Calculated properties

## InGaAl2N4 [I-4, No. 82], biaxially strained by -1.5% in the (001) plane
DFT (r2SCAN) results
wavenumber of the lowest-lying optical phonon at the Brillouin zone centre (negative if imaginary): 179.2 cm^-1

## AgSbSn2 [P4/mmm, No. 123]
BLYP results
D(E) averaged from about 0.2 eV below to about 0.2 eV above EF: 0.637 states/eV per atom
average Fermi velocity: 8.009 10⁵ m/s